Calculated properties

When the (110) surface of Cd3HgO4 [Pmn21] (9.6 Å film) is calculated with DFT (r2SCAN), the mean NN distance is 2.122 Å, the slab thickness between the outermost nuclei is 8.919 Å and the shortest nearest-neighbor distance is 2.005 Å.
We ran hybrid DFT (HSE06) on Ga4InP5(11-20) [R3m] (film thickness 5.9 Å) and found that its mean NN distance is 2.359 Å, its slab thickness between the outermost nuclei is 4.655 Å and its shortest nearest-neighbor distance is 2.321 Å.
We ran DFT (r2SCAN) on Zn2Ag2La(1 0 0) [I4/mmm] (film thickness 8.5 Å) and found that its mean NN distance is 2.683 Å, its slab thickness between the outermost nuclei is 6.550 Å and its shortest nearest-neighbor distance is 2.421 Å.
When Pu2O3(10-11) [P-3m1] (film thickness 8.5 Å) is calculated with DFT-PBEsol, the mean NN distance is 2.224 Å, the slab thickness between the outermost nuclei is 7.577 Å and the shortest nearest-neighbor distance is 2.135 Å.
We ran DFT (r2SCAN) on the (100) surface of SnPtO4 [Cmmm] (6.5 Å film) and found that its mean NN distance is 1.969 Å, its slab thickness between the outermost nuclei is 5.856 Å and its shortest nearest-neighbor distance is 1.933 Å.
We ran DFT (r2SCAN) on PbBrI(1 0 0) [Pnma] (film thickness 8.7 Å) and found that its mean NN distance is 2.959 Å, its slab thickness between the outermost nuclei is 7.454 Å and its shortest nearest-neighbor distance is 2.769 Å.
We ran DFT-PBEsol on Ni4Fe5Mn(1 1 0) [P4mm] (film thickness 6.9 Å) and found that its mean NN distance is 2.431 Å, its slab thickness between the outermost nuclei is 6.012 Å and its shortest nearest-neighbor distance is 2.408 Å.
We ran DFT (r2SCAN) on Y5SbBi4(1 0 0) [Immm] (film thickness 8.8 Å) and found that its mean NN distance is 3.065 Å, its slab thickness between the outermost nuclei is 7.117 Å and its shortest nearest-neighbor distance is 2.976 Å.
When Al2ScLaO6(1 0 0) [Imm2] (film thickness 5.3 Å) is calculated with DFT-PBEsol, the mean NN distance is 1.913 Å and the shortest nearest-neighbor distance is 1.814 Å.
When Ni7As2Te(1 0 0) [I4/mmm] (film thickness 5.7 Å) is calculated with DFT (r2SCAN), the mean NN distance is 2.340 Å, the slab thickness between the outermost nuclei is 5.343 Å and the shortest nearest-neighbor distance is 2.251 Å.
We ran DFT (r2SCAN) on SnMg3SrN4(0 1 0) [Cm] (film thickness 5.2 Å) and found that its mean NN distance is 2.077 Å, its slab thickness between the outermost nuclei is 3.490 Å and its shortest nearest-neighbor distance is 1.964 Å.
We ran DFT (r2SCAN) on InSbSe2(11-20) [R-3m] (film thickness 10.4 Å) and found that its mean NN distance is 2.837 Å, its slab thickness between the outermost nuclei is 8.539 Å and its shortest nearest-neighbor distance is 2.718 Å.
We ran DFT (r2SCAN) on IrLi2Si3(10-10) [P63/mmc] (film thickness 12.9 Å) and found that its mean NN distance is 2.519 Å, its slab thickness between the outermost nuclei is 11.55 Å and its shortest nearest-neighbor distance is 2.368 Å.
When a (100) film of AuIn3 (about 10 Å thick, with Cu for the outermost In) is calculated with DFT-PBEsol, the mean NN distance is 2.620 Å and the distance between the outermost atomic planes is 7.700 Å.
When fluorite PaO2(1 1 0) (film thickness 7.6 Å) is calculated with DFT (r2SCAN), the mean NN distance is 2.230 Å, the slab thickness between the outermost nuclei is 5.702 Å and the shortest nearest-neighbor distance is 2.191 Å.
When PtSeTe(0 1 0) [P21/m] (film thickness 9.8 Å) is calculated with DFT-PBEsol, the mean NN distance is 2.499 Å, the slab thickness between the outermost nuclei is 7.925 Å and the shortest nearest-neighbor distance is 2.412 Å.
When InRuLa3(10-10) [P63/mmc] (film thickness 13.0 Å) is calculated with DFT (r2SCAN), the mean NN distance is 2.931 Å, the slab thickness between the outermost nuclei is 11.24 Å and the shortest nearest-neighbor distance is 2.671 Å.
When Al2PAs(1 0 0) [Pca21] (film thickness 10.2 Å) is calculated with hybrid DFT (HSE06), the mean NN distance is 2.342 Å, the slab thickness between the outermost nuclei is 8.907 Å and the shortest nearest-neighbor distance is 2.266 Å.
When PdPt(11-20) [P-6m2] (film thickness 9.5 Å) is calculated with DFT (r2SCAN), the mean NN distance is 2.642 Å, the slab thickness between the outermost nuclei is 8.157 Å and the shortest nearest-neighbor distance is 2.601 Å.
We ran DFT (r2SCAN) on Ag5ScY4(1 1 0) [P4/mmm] (film thickness 9.9 Å) and found that its mean NN distance is 2.957 Å, its slab thickness between the outermost nuclei is 7.748 Å and its shortest nearest-neighbor distance is 2.817 Å.
When RhIrTi2(0 0 1) [Cmcm] (film thickness 4.3 Å) is calculated with DFT (r2SCAN), the mean NN distance is 2.454 Å, the slab thickness between the outermost nuclei is 2.215 Å and the shortest nearest-neighbor distance is 2.433 Å.
When HfCoFeSi2(1 0 0) [I-4m2] (film thickness 5.6 Å) is calculated with DFT (r2SCAN), the mean NN distance is 2.314 Å, the slab thickness between the outermost nuclei is 4.007 Å and the shortest nearest-neighbor distance is 2.153 Å.
We ran DFT (r2SCAN) on In3PtBa(1 0 0) [I4mm] (film thickness 4.8 Å) and found that its mean NN distance is 2.799 Å, its slab thickness between the outermost nuclei is 3.642 Å and its shortest nearest-neighbor distance is 2.651 Å.
When the (001) surface of Ta5Nb6Pd [Immm] (20.6 Å film) is calculated with DFT (r2SCAN), the mean NN distance is 2.778 Å, the slab thickness between the outermost nuclei is 18.29 Å and the shortest nearest-neighbor distance is 2.724 Å.
When a nanosheet of Hf2SSe3 [P21/m] (1-layer) is calculated with r2SCAN+D3(BJ), the mean NN distance is 2.602 Å, the distance between the outermost atomic planes is 3.270 Å, the lattice parameter along the a axis is 3.733 Å and the unit-cell edge length b is 12.90 Å.
We ran hybrid DFT (HSE06) on the (110) surface of BeZnTe2 [I-42d] (10.3 Å film) and found that its mean NN distance is 2.462 Å, its slab thickness between the outermost nuclei is 8.925 Å and its shortest nearest-neighbor distance is 2.363 Å.
When the (010) surface of ScIn2N3 [Immm] (11.6 Å film) is calculated with hybrid DFT (HSE06), the mean NN distance is 2.264 Å, the slab thickness between the outermost nuclei is 9.249 Å and the shortest nearest-neighbor distance is 2.183 Å.
When Ga2MoTa3C2(11-20) [P3m1] (film thickness 4.6 Å) is calculated with DFT (r2SCAN), the mean NN distance is 2.223 Å, the slab thickness between the outermost nuclei is 3.155 Å and the shortest nearest-neighbor distance is 1.974 Å.
We ran DFT (r2SCAN) on Pd5Mo(10-10) [P-62m] (film thickness 16.5 Å) and found that its mean NN distance is 2.712 Å, its slab thickness between the outermost nuclei is 15.16 Å and its shortest nearest-neighbor distance is 2.661 Å.
When a (001)-oriented film of Ga2La3Ge4 (approximately 8 Å thick, indexed in the ordered unit cell, with Sn on the outermost Ga sites) is calculated with DFT-PBEsol, the mean NN distance is 2.739 Å, the distance between the outermost atomic planes is 6.467 Å and the dNN between a substituted site and the rest of the film is 2.612 Å.
We ran DFT (r2SCAN) on CuRhTi6(1 0 0) [I4/mmm] (film thickness 4.3 Å) and found that its mean NN distance is 2.518 Å, its slab thickness between the outermost nuclei is 2.192 Å and its shortest nearest-neighbor distance is 2.423 Å.
We ran DFT (r2SCAN) on IrCr(11-20) [P-6m2] (film thickness 12.0 Å) (remark: doubtful: the cells may be in different spin or electronic states, so their differences needn't come from the stated change) and found that its mean NN distance is 2.483 Å, its slab thickness between the outermost nuclei is 10.56 Å and its shortest nearest-neighbor distance is 2.328 Å.